Computed values

Ir(Me-amd)(CO)2 adsorbed on Ir(111) precovered with 23.6 B per nm² (1.61 nm² cell, Me-amd: N,N'-dimethylacetamidinate) was studied in rev-vdW-DF2 (remark: the surface itself rearranges; the layer rearranges into a higher form than its reference, and a lower one may exist; the search may have missed a lower arrangement of the layer), where its nearest surface B distance from adsorbate Ir equals 2.14 Å, its nearest surface B distance from adsorbate C equals 1.54 Å, its nearest surface B distance from adsorbate O equals 1.49 Å, its longest Ir–N bond in the adsorbed species equals 2.15 Å, its longest C–N bond in the adsorbed species equals 1.44 Å and its intramolecular C–C bond length of the adsorbed species equals 1.49 Å.